Calculated properties

formula	functional	remark	log₁₀[k∞(100 °C)/(cm³ molec⁻¹ s⁻¹)]	log₁₀[k∞(200 °C)/(cm³ molec⁻¹ s⁻¹)]	log₁₀[k∞(300 °C)/(cm³ molec⁻¹ s⁻¹)]	log₁₀[k∞(400 °C)/(cm³ molec⁻¹ s⁻¹)]
the gas-phase addition RuO4 + CH3OH → RuO3(CH3O)(OH)	transition-state theory with Eckart tunneling on r2SCAN-D4//ωB97X-D3(BJ)	not checked against measurements; may be far slower at low pressure	-25.9	-23.4	-21.6	-20.4